Calculated properties

crystal  space group  case  functional  result
Al₅Ru₂Ta  I4/mmm  -  PBEsol+DMFT  long-time d-shell moment in the paramagnet (maximum over sites) 0.080 Bohr magnetons; maximum equal-time d-shell moment 1.360 Bohr magnetons; m*/m_band 1.066
Bi₂UO₆  P3̄m1  under biaxial strain of +1% in the (0001) plane  PBEsol+SOC  atomic volume 13.9 Å3/atom